B2GP-PLYP-D3(BJ)//ωB97X-D3(BJ) run on gaseous CuBr, name: copper monobromide (remark: includes a large, rough spin-orbit shift) finished: vertical ionization energy = 9.55 eV
HSE06 on r2SCAN geometries run on a-InGaZnO (In:Ga:Zn = 4:2:3), O atom (of a hydroxyl; neighbours Ga at 1.97 Å (which has 4 O), Zn at 1.97 Å (4 O), In at 2.33 Å (6 O); H at 0.977 Å; 0.98 Å from the defect) at interstitial H (charge -1; as a hydroxyl; nearest metals Ga at 2.4 Å, Zn at 2.5 Å, Ga at 2.8 Å, Ga at 2.9 Å and In at 3.0 Å) (remark: such values missed their lab check; a learned potential made the glass; it may ionize in a larger cell; metals trap two of the electrons, and in HSE06 such forms are almost never as stable as charge +1; includes a lasting rearrangement of the glass) finished: quadrupole coupling C_Q of ¹⁷O = -6.12 MHz, field-gradient asymmetry η = 0.61
RPBE//rev-vdW-DF2 run on surface reaction cyclo[CH2CH2CH2CHCH]* → cyclo[CH2CH2CHCHCH]* + H* over the Si-terminated (110) plane of Mo3Si finished: energy of the transition state relative to the gas-phase reactant = 1.09 eV
PBEsol ΔSCF on r2SCAN+rVV10 geometries run on adsorbate-free Ru(0001), Cl atom (bonded to 3 Ru of the surface) of reacted SiHCl3 (split into Cl2Si (on Ru), H (on Ru) and Cl (on Ru)), at a coverage of 0.99/nm² (remark: its lab check passed, but had no case like this; other products may be lower) finished: core-level Cl 2p3/2 binding energy (from the Fermi level, calibrated to one measured line) = 198.92 eV
HSE06+rVV10 on r2SCAN+rVV10 geometries run on single Ga atom on freestanding pristine monolayer SnS2 in the 1T phase (remark: not checked against measurements; a trap on the path costs more to leave) finished: barrier to pass through the sheet from where it lands = 2.88 eV
DFT (r2SCAN) run on wurtzite ZnO (space group P63mc), Er on Zn's site, charge +1 finished: on-site force constant of Er (softest direction) = 16.9 eV/Å², on-site force constant of Er (intermediate direction) = 21.9 eV/Å², on-site force constant of Er (stiffest direction) = 21.9 eV/Å²
HSE06-D3(BJ)//r2SCAN+rVV10 run on amorphous HfO2 film surface with an areal OH density of 6.7/nm², reaction O-H* + HfCl4 → O-HfCl3* + HCl at a full inhibitor layer of 3-hexyne (bound by hexyne + H* → C6H11*; 2.5 per nm²), 1.19 nm² supercell (remark: not checked against measurements; includes a rearrangement of the surface; one patch of a glass that a learned potential made) finished: transition-state energy (relative to the separated reactants) = -0.42 eV, activation barrier (from the adsorbed state) = 1.19 eV, shift of the transition-state energy by the inhibitor (inhibited less uninhibited surface, each at its best site) = 1.35 eV, reaction energy (from the separated reactants to the adsorbed products) = -0.55 eV, reaction energy (from the separated reactants to the separated products) = -0.41 eV
HSE06 (partly with r2SCAN force constants) + T-matrix and Boltzmann transport run on zinc-blende SiC, arsenic interstitial (As_{i}), net charge: +1, unpaired electrons: 2, free-carrier scattering omitted (remark: the same calculation in r2SCAN missed its lab check on dopants that give free carriers; the defect's scattering is probably a little low; leaves out scattering by the defect's spin or reorientation; may not be converged in the phonon mesh; rough, as it's largely extrapolated to long waves; rough, as a distortion around the defect is nearly unstable) finished: lattice thermal conductivity at 300 K (1e21 defects/cm³) = 47.1 W/(m K)